Simulation summary

| formula | symmetry | measured | method | remark | formation energy [eV per atom] |
|---|---|---|---|---|---|
| LaSO | Cmce | - | DFT (LDA) | doubtful: it includes the strain energy of another functional's geometry | -2.87 |
| 1T-TiSe$_{2}$ | - | - | DFT-PBEsol | doubtful: it includes the strain energy of another functional's geometry | -1.14 |
| Ru$_{2}$TaSc | Fm-3m | - | PET-MAD-S 1.6 (machine-learned potential) | - | -0.70 |
| Co$_{6}$Fe | R-3m | - | MACE-MPA-0 (machine-learned potential) | - | 0.04 |
| ordered Mg$_{0.5}$Cd$_{0.5}$SeO$_{4}$ | C2/m | - | MACE-MPA-0 (machine-learned potential) | - | -1.31 |
| Ge$_{3}$Si$_{6}$C | Cm | - | DFT-PBE | doubtful: it includes the strain energy of another functional's geometry | 0.21 |
| TiZrHfPb$_{3}$O$_{9}$ | P3m1 | - | DFT (r2SCAN) | doubtful: it includes the strain energy of another functional's geometry | -2.72 |
| PdPtGeSi | Pmc2$_{1}$ | - | DFT (r2SCAN) | doubtful: it includes the strain energy of another functional's geometry | -0.52 |
| hexagonal antiperovskite Ba$_{3}$NBi | - | - | DFT-PBE | doubtful | -0.78 |
| NaAgSc2Te4 | P4/mmm | - | DFT-PBE | - | -0.82 |
| V$_{2}$Nb$_{3}$N$_{5}$ | Amm2 | - | PET-OMAD-S (machine-learned potential) | - | -1.32 |
| Na$_{2}$O | Fm-3m | formation enthalpy = -414.22 kJ/mol (298.15 K) | DFT-PBEsol | - | -1.22 |
| Zr3GeO8 | P2/m | - | rSCAN | doubtful: it includes the strain energy of another functional's geometry | -3.23 |
| ordered Rb$_{0.5}$K$_{0.5}$Ag$_{4}$Te$_{1.5}$Se$_{1.5}$ | Pmm2 | - | MACE-MPA-0 (machine-learned potential) | - | -0.33 |
| SnSi$_{6}$C$_{7}$ | R3m | - | MACE-MPA-0 (machine-learned potential) | - | -0.06 |
| Ag3Cd | P63/mmc | - | MACE-MPA-0 (machine-learned potential) | - | -0.06 |